reaction intermediate for cleavage of the Ge–O bond in GeH(SiH3)2-OH (SiGe cluster model) by HCl in aqueous solution, 3 further explicit waters, etchant at 1 mol/L, its parts already together, associative path; at this point: adduct by B3LYP-D4/C-PCM -> distance between the central Ge and the leaving O 2.468 Å, germanium–chlorine distance in the new bond 2.382 Å, angle between the newly formed bond and the leaving-group bond 174 deg